Calculated properties

At the RPBE//rev-vdW-DF2 level, CH3OH(a) → CH3O(a) + H(a) on the Mo(110) surface with a preadsorbed fluorine density of 10.7 atoms/nm² (1.12 nm² of surface per periodic cell) (remark: the layer rearranges into a lower form than its reference; the layer has a lower arrangement that the search missed; the barrier may be too high, as the path starts above the reactants' lowest state; counts from the reactant's rearranged layer; the top may be too high, as its layer is in a higher form than the reactant's) shows a transition-state energy relative to the adsorbed reactant of 0.90 eV. At the LAK on r2SCAN geometries level, an O atom (bonded to 2 In, 1 Ga and 1 Zn; 3.42 Å from the defect) at interstitial H (charge -1; as H on metal; nearest metals In at 1.8 Å, In at 1.9 Å, Ga at 3.1 Å, Ga at 3.2 Å and Zn at 3.4 Å) in glassy InGaZnO4 (remark: such values missed their lab check; a learned potential made the glass; usually not the lowest form at this charge; includes a lasting rearrangement of the glass) shows a ¹⁷O quadrupole coupling C_Q (eQV_zz/h) of -3.01 MHz. According to LAK ΔSCF on r2SCAN geometries, an O atom (neighbours In at 2.14 Å (which has 6 O), In at 2.16 Å (5 O), In at 2.16 Å (6 O), In at 2.32 Å (6 O)) in amorphous InZnO_x (In/Zn = 5/1) (non-defective cell, melt-quench realization 1) (remark: not checked against measurements; a learned potential made the glass) has an EB(O 1s) − ⟨EB(O 1s, defect-free film)⟩ of 0.28 eV. At the HSE level, oxygen vacancy point defect in non-crystalline Ga2O3 (mean across sites) (remark: a learned potential made the glass; not checked against measurements; the RPA puts such levels lower in energy) shows a transition level (+2/0) below Ec of 0.58 eV, a depth of the ε(+2/0) transition level below the CBM, after any downhill hop at each charge of 0.38 eV and a (+2/0) level depth below EC, both charge states fixed at one site of 0.75 eV. According to r²SCAN, an H atom (of a hydroxyl; nearest O at 1.009 and 1.65 Å; its O has In at 2.12 Å (which has 5 O), Zn at 2.24 Å (5 O), In at 2.28 Å (6 O)) at interstitial H (charge +1; as a hydroxyl; nearest metals Zn at 2.5 Å, In at 2.7 Å, In at 2.7 Å, In at 2.7 Å and Zn at 2.9 Å) in amorphous multicomponent oxide with In, Ga and Zn cations in a mole ratio of 2:1:3 (remark: such values missed their lab check, which had only other elements; a learned potential made the glass; includes a lasting rearrangement of the glass) has a ²H NMR quadrupolar coupling parameter C_Q of 0.175 MHz and an electric field gradient asymmetry parameter of 0.06. At the HSE level, O at an interstitial site in amorphous In-Ga oxide (In:Ga = 1:1 at. ratio) (at a site where it rests at charge 0 as a peroxide ion, with O bonded to Ga at 1.92 Å, Ga at 2.08 Å, In at 2.56 Å, and O bonded to Ga at 2.07 Å, In at 2.12 Å) (remark: a learned potential made the glass; not checked against measurements, and a related check on crystals missed; a single hole may be bound too weakly; one site in one model) shows an effective correlation energy U_eff of -0.32 eV. At the PBE0-D3(BJ)//ωB97X-D3(BJ) level, the gas-phase ion-pair formation e⁻ + Mo(O)EtCl → MoEtCl⁺ + O⁻ + e⁻ (remark: not checked against measurements; a ground state's spin is unsure) shows a thermodynamic energy threshold E_thr at 0 K of 12.26 eV. At the PBEsol (partly with r2SCAN force constants) + T-matrix and Boltzmann transport level, zirconium replacing boron (Zr(B)) in BN (F-43m) (charge state +1, free-carrier scattering neglected, defect concentration 1 × 10²⁰ cm⁻³) (remark: the same calculation in r2SCAN missed its lab check on dopants that give free carriers; from a small supercell, whose images affect the defect strongly) shows a lattice thermal conductivity κL at 300 K in the mass-only approximation for defect scattering of 349 W/m-K. At the HSE level, Al on Hf's site next to a vacancy of O in HfO2 (Pca21) (in its lowest form at each charge) (remark: not checked against measurements) shows a V_rel (q = +1, EF = VBM) of -0.3 Å^3, a V_rel (q = +1, EF = CBM) of 1.2 Å^3, a strain derivative of the defect formation energy, dE_f/dε, for biaxial tension in the (001) plane, q = +1, EF at the VBM of 31 meV/% and a strain derivative of the defect formation energy under uniaxial tension along [100], charge state +1, Fermi level at the VBM of -19 meV/%. According to r²SCAN, the magnesium–hydrogen complex (Mg(Zn)–H(i)) in ZnO (charge +1, Cs symmetry, local vibrational mode: the 5th highest of 7 found about its light atoms, in a phonon gap) (remark: its lab check passed, but had no case like this) has a harmonic frequency of 343 cm-1, a harmonic frequency with ²⁶Mg replacing ²⁴Mg at the defect's Mg site of 342 cm-1 and a harmonic wavenumber after ¹⁶O → ¹⁸O isotopic substitution of one oxygen atom 0.97 Å from the defect's hydrogen of 333 cm-1. According to rev-vdW-DF2, the reaction C2H4* → 2 CH2* on Si/Ti-terminated C54-TiSi2(131) (axes a < b < c) has a r‡(C–C), breaking bond of 2.16 Å, an absolute value of the transition-state imaginary frequency, frozen slab of 378 cm-1, a transition-state net Bader charge of the adsorbate of -1.66 e and a zero-point energy correction to the forward activation energy of -0.12 eV. At the r²SCAN level, the Ca monovacancy on C15 Al2Ca(100) with Ca termination (most stable termination, unreconstructed) (remark: this method missed its lab check on pure metals' adatoms; this ideal face wouldn't be stable in equilibrium) shows an energy barrier to surface migration in the slower of two mutually perpendicular directions of 1.55 eV and a hopping barrier in the faster of two perpendicular in-plane directions of 1.49 eV. At the PW6B95-D3(BJ)//ωB97X-D3(BJ) level, the gas-phase ligand exchange Ti(N(CH3)2)4 + Al(CH3)3 → Ti(N(CH3)2)3(CH3) + Al(N(CH3)2)(CH3)2 (remark: not checked against measurements; the saddle lies below the separated products) shows an activation enthalpy at 298 K relative to the separated reactants on the singlet surface of -9.5 kJ mol⁻¹. At the transition-state theory on RPBE with r2SCAN+rVV10's prefactor level, an isolated Ir adatom on Ir(111) with 0.25 ML of Pt substituted into the surface layer (remark: not checked against measurements; the added element's arrangement is assumed) shows a k_hop per path along the easiest direction (T = 25 °C) of 0.0043 s⁻¹, a k_hop per path along the easiest direction (T = 100 °C) of 4.1 s⁻¹, a k_hop per path along the easiest direction (T = 250 °C) of 9900 s⁻¹ and a k_hop per path along the easiest direction (T = 400 °C) of 750000 s⁻¹. At the r²SCAN level, an In atom (bonded to 4 O; to 5 O without the defect; 2.13 Å from the defect) at an O vacancy (charge 0; the missing O was bonded to 2 In and 2 Zn; nearest metals Zn at 1.7 Å, In at 2.0 Å, In at 2.1 Å, Zn at 2.4 Å and In at 3.2 Å) in amorphous multicomponent oxide with In, Ga and Zn cations in a mole ratio of 1:1:2 (remark: not checked against measurements; a learned potential made the glass; with the core hole its sign may differ) shows an initial-state In 1s core-level binding energy shift relative to the In average in the defect-free film of 0.75 eV and a defect-induced initial-state shift in the In 1s binding energy of the same atom of 0.27 eV. At the r2SCAN+rVV10 level, initially bare Cu(100), after adsorbing 15.8 Br per nm² (1.01 nm² cell) (remark: a rebuilt layer, which a real surface needn't reach; this method missed its lab check on level shifts) shows a φ of 5.56 eV and a ΔΦ relative to the unmodified surface of 0.96 eV.